{"formula": "Nb2VAu", "sg": "Ama2", "xc": "DFT-PBE", "formation energy [eV per atom]": -0.07}
{"formula": "potassium azide (KN₃)", "sg": "P4/mmm", "xc": "r2SCAN+rVV10", "formation energy [eV per atom]": -0.21, "experiment": "KN3 (I4/mcm): formation enthalpy = -1.4 kJ/mol, or -0.00363 eV/atom (298 K)"}
{"formula": "LaBiReO₅", "sg": "C2/m", "xc": "DFT (r2SCAN)", "formation energy [eV per atom]": -2.21}
{"formula": "LiLa2FeO6", "sg": "R-3", "xc": "r2SCAN+U", "formation energy [eV per atom]": -2.76}
{"formula": "Cr₃CN", "sg": "Cmcm", "xc": "DFT (r2SCAN)", "formation energy [eV per atom]": -0.21}
{"formula": "AgBiSeCl2", "sg": "Cmcm", "xc": "DFT (r2SCAN)", "formation energy [eV per atom]": -0.74}
{"formula": "tetragonal lithium ytterbium tetrafluoride", "xc": "DFT (r2SCAN)", "formation energy [eV per atom]": -3.85}
{"formula": "La4Cu3RuO12", "sg": "P-1", "xc": "DFT (r2SCAN)", "formation energy [eV per atom]": -2.35}